Simulation summary

Within HSEsol, SrAl2SnO6 (Imm2) is found to have a theoretical band gap of 2.71 eV.
Within vdW-DF-C09, InSi2NbO8 (I-4m2) is found to have a theoretical band gap of 2.83 eV.